* AuZr6Te2 [P-62m, #189], 197Au Mössbauer spectroscopy: r2SCAN Au Mössbauer ΔEQ -0.80 mm/s, principal EFG component Vzz at the Au site -7.59 ×10²¹ V/m², Au-site field-gradient asymmetry parameter 0.00